DFT results

Within PBE+D3(BJ), TiSnSe4 (P-3m1) (under +1% of biaxial strain in the (0001) plane) is found to have a N(E) within ~0.4 eV of EF of 0.285 states/eV per atom.